{"formula": "MgZn2As2", "sg": "P-3m1, No. 164", "case": "(10-11) slab", "xc": "r2SCAN+rVV10", "surface energy σ [J m-2]": 0.62}
{"formula": "CuC2O2N4H", "sg": "P2_12_12_1, No. 19", "xc": "r2SCAN+rVV10", "ΔEf [eV per atom]": 0.00}
{"formula": "MgIn2N2", "sg": "R-3m", "xc": "the study of doping limits (r2SCAN, against HSE06's band edges)", "depth of the n-type pinning level below the bottom of the conduction band [eV]": -0.56, "p-type doping limit relative to the valence band maximum [eV]": 0.37, "max(n-type doping limit below CBM, p-type doping limit above VBM) [eV]": 0.37}
{"formula": "BaLa8CoSi6O26", "sg": "P3", "case": "interstitial C", "xc": "r2SCAN+U", "binding energy Eb of one inserted C atom [eV]": -4.56, "effective volume of one added carbon atom [Å3]": 20.4, "ΔM_tot of the cell on adding one C atom [μ_B]": 0.00}